amorphous HfO2 surface with 6.7 F atoms per nm², reaction F* + SiMe3(NMe2) → NMe2* + SiMe3F (SiMe3(NMe2) = (dimethylamino)trimethylsilane), cell footprint 1.19 nm², gas pressure set to 10 Pa
functional: transition-state theory on HSE06-D3(BJ)//r²SCAN+rVV10
remark: r2SCAN+rVV10 missed its lab check on sticking probabilities; one patch of a glass that a learned potential made; the slab has a lower form
common logarithm of the net per-site reaction rate in s⁻¹ at 150 °C, competition from other reactions ignored: -8.0
common logarithm of the net per-site reaction rate in s⁻¹ at 250 °C, competition from other reactions ignored: -4.5
common logarithm of the net per-site reaction rate in s⁻¹ at 350 °C, competition from other reactions ignored: -4.0
common logarithm of the net per-site reaction rate in s⁻¹ at 450 °C, competition from other reactions ignored: -3.8

gas-phase dissociative ionization e⁻ + GeMe3(iPr) → GeMe3⁺ + iPr + 2 e⁻
functional: ωB97M-V//ωB97X-D3(BJ)
remark: not checked against measurements
thermodynamic threshold (T = 0 K): 9.37 eV

rutile SnO2 [P42/mnm], P on O's site, charge +5, P relaxed off the site, like an interstitial beside a vacancy, no free-carrier scattering, 1e20 defects/cm³, averaged over directions
functional: r²SCAN + T-matrix and Boltzmann transport
remark: this method missed its lab check on dopants that give free carriers; the defect's scattering is probably a little low; its structure depends on the supercell's size
κL reduction at 300 K: 61 %
1/κ_defective − 1/κ_pristine at 300 K: 33 m K/kW

the gas-phase ion-pair formation e⁻ + InBr3(NHMe2) → InBr3⁻ + HNMe2⁺ + e⁻
functional: B2GP-PLYP-D3(BJ)//ωB97X-D3(BJ)
remark: not checked against measurements
thermodynamic threshold (T = 0 K): 7.25 eV

S–Kr pair (neutral atoms, isolated), CM-frame energies, classical scattering off the repulsive wall of the lowest electronic state found
functional: scalar-relativistic PBE0
remark: not checked against measurements
momentum transfer cross-section σmt at a collision energy of 100 eV: 3.96 Å²
momentum transfer cross-section σmt at a collision energy of 300 eV: 2.32 Å²
momentum transfer cross-section σmt at a collision energy of 1000 eV: 1.11 Å²
momentum transfer cross-section σmt at a collision energy of 3000 eV: 0.523 Å²

the gas-phase dissociative ionization e⁻ + SiH2Et2 → SiH2Et + C2H5⁺ + 2 e⁻
functional: B2GP-PLYP-D3(BJ)//ωB97X-D3(BJ)
remark: not checked against measurements
thermodynamic threshold (T = 0 K): 11.64 eV

a-InGaZnO4 (low density, 5.53 g/cc), O atom (bonded to 1 In, 1 Ga and 1 Zn; 2.28 Å from the defect) at interstitial H (charge -1; as a hydroxyl; nearest metals Zn at 2.4 Å, Zn at 2.4 Å, Ga at 2.5 Å, In at 2.9 Å and Ga at 2.9 Å)
functional: LAK on r²SCAN geometries
remark: such values missed their lab check; a learned potential made the glass; metals trap two of the electrons, and in HSE06 such forms are almost never as stable as charge +1; includes a lasting rearrangement of the glass
oxygen-17 quadrupolar coupling C_Q: 4.40 MHz

a-SiO2 (4.1 OH/nm²), tetrakis(ethylmethylamido)hafnium adsorbed on a full inhibitor layer of acetic acid (bound by AcOH + OH* → C2H3O2* + H2O; 3.4 per nm²), less one molecule per cell,, 1.45 nm² supercell
functional: ωB97M-V//r²SCAN+rVV10
remark: not checked against measurements; one patch of a glass that a learned potential made; the slab has a lower form
molecular adsorption energy, E(surface + molecule) − E(surface) − E(molecule): -1.02 eV

gas-phase dissociation FeCp(NH2)⁺ → FeCp + NH2⁺
functional: ωB97M-V//ωB97X-D3(BJ)
remark: not checked against measurements; a structure keeps a stray imaginary mode; a ground state's spin is unsure
D(0 K): 7.38 eV

Zn-doped Σ9 (114)[1-10] symmetric tilt grain boundary in bcc Mo, one segregated atom for every 0.84 nm² of boundary
functional: RPBE
remark: the same calculation in r2SCAN missed its lab check
ΔE_seg for the most stable segregation site, bulk Mo substitutional reference (negative = attractive): -0.56 eV

anatase TiO2, (100) film at +0.5% biaxial strain, space group Imma
functional: DFT-PBEsol
remark: not checked against measurements
energy cost of straining the stress-free cell: 1.6 meV per formula unit
⟨σ∥⟩ (tension positive): 1.4 GPa

single Sn atom on freestanding 1T-ZrS2 monolayer with two S vacancies at nearest sites on opposite faces, adsorbed state, relaxed
functional: r²SCAN+rVV10
QTAIM charge of Sn: 0.41 e
r_min(Sn–S): 2.64 Å
r_min(Sn–Zr): 3.10 Å

gas-phase dissociative electron attachment e⁻ + SnCl3(OMe) → SnCl3 + OCH3⁻
functional: PBE0-D3(BJ)//ωB97X-D3(BJ)
remark: not checked against measurements
thermodynamic threshold (T = 0 K): 1.44 eV

gas-phase MoHF3 fragmenting into MoHF2 and atomic fluorine
functional: CCSD(T)//ωB97X-D3(BJ)
remark: not checked against measurements
BDE at 0 K: 5.17 eV

bare (0001) face of ruthenium, isopropoxodimethylaluminium adsorbed on a full inhibitor layer of bis(dimethylamino)dimethylsilane (bound by SiMe2(NMe2)2 → SiC6H17N2* + ½ H2; 1.9 per nm²), less one molecule per cell,, 1.57 nm² supercell
functional: transition-state theory on r²SCAN+rVV10
remark: not checked against measurements; with estimated vibrations
Arrhenius activation energy for molecular desorption (250 °C): 2.36 eV
log10 of the prefactor of molecular desorption in s⁻¹ at 250 °C: 19.6
log10(k_des/s⁻¹) for molecular desorption at 150 °C: -8.5
log10(k_des/s⁻¹) for molecular desorption at 250 °C: -3.1
log10(k_des/s⁻¹) for molecular desorption at 350 °C: 0.5

clean AlN(10-10), surface Al atom (bonded to 3 N, and to Cl of the adsorbate; level with the adsorbate-free surface's top heavy atom; Al-N 1.79 to 1.90 Å, Al-adsorbate Cl 2.32 Å; one of 2 alike) beside intact adsorbed TiCl4, surface coverage 1.08 nm⁻²
functional: r²SCAN ΔSCF on r²SCAN+rVV10 geometries
remark: its lab check passed, but had no case like this; partly dissociated, with a bond stretched by over 18%
ΔBE(Al 2p3/2) vs. the substrate peak: 0.47 eV
Al 2p3/2 core-level shift excluding final-state screening, relative to the same line of the substrate: 0.36 eV
Al 2p3/2 core-level shift from the substrate line (final-state part only): 0.11 eV